First-principles data

Task: estimate the r²SCAN + spin-orbit coupling result for perovskite ZrBaS3 (Pnma) (remark: The undoped crystal's own electrons and holes change the coefficient by 10 μV/K or more up to 10¹⁸ per cm³ at 900 K, and the second set's often at heavier doping and lower temperature too. Those values hang on the gap, and on giving electrons and holes the same relaxation time. r2SCAN usually makes a gap too narrow. HSE06 gives these bands a gap of 1.75 eV).
Answer: intrinsic carrier conc. (T = 900 K) 8e+16 cm⁻³